Simulation summary

Calculations on the (11-20) surface of NiCu5 in P-3m1 (3.8 Å film) with r2SCAN+rVV10 yield a total magnetic moment per atom of 0.11 Bohr magnetons per atom.
Calculations on B substituting for C (5-fold site) in CaC2-III in C2/m (1 in 16) with TM yield a net spin magnetization integrated over the cell of 1 μ_B and a largest on-site spin moment of 0.333 μ_B.
Calculations on monoclinic LaS2 with HSE06 hybrid DFT yield a formation energy from the elements of -2.06 eV per atom. Measurements on LaS2 (phase not stated) find a formation enthalpy of -145 kcal/mol (298 K).
With HSE06 hybrid DFT, we obtain for a neutral germanium vacancy (V_Ge) (site 1 of 3) in strontium magnesium palladium germanide Sr2MgPd3Ge4 in No. 115 (30-atom supercell, referenced to the pure elements) (remark: doubtful: it includes the strain energy of another functional's geometry) a formation enthalpy of 1.01 eV.
Calculations on intermetallic Sc2Au2Zn3 in No. 12 with HSE06 hybrid DFT yield a calculated bandgap energy of 0.00 eV.
Calculations on vanadium replacing tantalum in intermetallic TaNb2Mo3 in No. 35 (1/4 substitution) with GGA-PBEsol yield a substitution energy E_sub of 0.10 eV.
Calculations on Co3PdNi2 in P3m1 with HSE06 hybrid DFT (remark: doubtful: it includes the strain energy of another functional's geometry) yield a formation energy from the elements of -0.01 eV per atom.
Calculations on the (11-20) surface of Ba2MgAu6Al in R-3m (10.3 Å film) with GGA-PBEsol yield a D(E) averaged from about 0.2 eV below to about 0.2 eV above EF of 0.413 states/eV per atom.